| crystal | theory | closest C(ads)–Rh(surf) contact [Å] | closest O(ads)–Rh(surf) contact [Å] | maximum C-C bond length within the adsorbate [Å] | longest C–O bond in the adsorbed species [Å] |
|---|---|---|---|---|---|
| CH3C(O)2CHC(C)O adsorbed on the Rh(100) surface | rev-vdW-DF2 | 2.07 | 2.04 | 1.53 | 1.44 |